Within PBEsol, neutral La on the Ca site (La_Ca) in As₃Ca₂La₄N₂ (I4/mmm) (pure-element reservoirs, 33-atom supercell) is found to have a ΔEf of -0.43 eV.

Within PET-MAD-S 1.6 (machine-learned potential), a neutral Mg-on-Si antisite in BaMg4GeSi2 (P4/mmm) (32-atom cell, from the pure elements) is found to have a ΔEf of 1.76 eV.

A neutral Ag vacancy in Ca2YAg (P4mm) (32-atom cell, from the pure elements) was studied in r2SCAN, where its ΔEf equals 1.27 eV.

Within SevenNet-l3i5 (machine-learned potential), a neutral Li vacancy defect (Vac_Li) in BaBiLi (P4/nmm) (pure-element reservoirs, 24-atom supercell) is found to have a ΔEf of 0.94 eV.

Within HSE06, a neutral U vacancy defect (Vac_U) in B₄RuU (Cmmm) (pure-element reservoirs, 24-atom supercell) (remark: doubtful: it includes the strain energy of another functional's geometry) is found to have a ΔEf of 2.93 eV.

A neutral P vacancy (site 4 of 5) in In3Al3P5As (P1) (24-atom cell, from the pure elements) was studied in r2SCAN, where its ΔEf equals 3.48 eV.

Within r2SCAN, neutral Ag on the Pt site (Ag_Pt) (site 4 of 4) in AgCu₂Pt₉ (P4/mmm) (pure-element reservoirs, 48-atom supercell) is found to have a ΔEf of 0.34 eV.

A neutral Ti-on-Ta antisite (site 2 of 2) in TiTa2NbC4 (R3m) (32-atom cell, from the pure elements) was studied in PBEsol, where its ΔEf equals -0.88 eV.

A neutral Se vacancy defect (Vac_Se) (site 5 of 9) in Hf₄SSe₉Ta (P1) (pure-element reservoirs, 30-atom supercell) was studied in r2SCAN (remark: doubtful: it includes the strain energy of another functional's geometry), where its ΔEf equals 3.25 eV.

A neutral S vacancy defect (Vac_S) (next to 1 Cd and 3 Zn) in Cd₂S₂Te₃Zn₃ (R3m) (pure-element reservoirs, 30-atom supercell) was studied in r2SCAN+rVV10+SOC (remark: doubtful: it includes the strain energy of another functional's geometry), where its ΔEf equals 2.91 eV.

Neutral Sb on the P site (Sb_P) (next to 4 In) in GaIn₄P₃Sb₂ (I4̄m2) (pure-element reservoirs, 30-atom supercell) was studied in r2SCAN+D3(BJ) (remark: doubtful: it includes the strain energy of another functional's geometry), where its ΔEf equals 0.25 eV.

A neutral He interstitial in Sc2HfZr4Ti (P4/mmm) (32-atom cell, from the pure elements) was studied in SevenNet-0 (machine-learned potential), where its ΔEf equals -1.15 eV.